First-principles data

With HSE06-D3(BJ)//r2SCAN+rVV10 with a CCSD(T) cluster correction, we obtain for the etch step (*O)3SiH + HF(g) + NH3(g) → (*O)2SiHF + *OH + NH3(g) (HF breaking the Si-O back bond, with NH3 as the proton's relay) on α-cristobalite SiO2(101) with 4.9 Si-H per nm² (1.63 nm² cell) (remark: r2SCAN+rVV10 missed its lab check on barriers; a higher saddle may lie on the way; the saddle covers only a later part of the step; the saddle covers only part of the step) an Ea,rev (from adsorbed products) of 0.22 eV. With HSE06-D3(BJ)//r2SCAN+rVV10, we obtain for the etch step Cl(g) → Cl (on its neighbour Si), with the surface's Ge-Si (the named bond) parted (the first reaction of Cl• near the Ge-Si dimer bond of (*Si)2(*SiCl)GeCl; Ge in place of the reacting Si atom) on (2×1) Si(100) with Cl on every dimer atom, one each (surface unit cell of 1.18 nm²) (remark: this method missed its lab check on barriers; another bond may react more easily; its electronic state is in doubt; semilocal DFT tends to lower or remove radicals' barriers; the etchant has already bound at the start; the path was followed in a higher electronic state; the saddle covers only part of the step; the saddle may be that of another motion) a barrier height for the reverse reaction of 0.96 eV.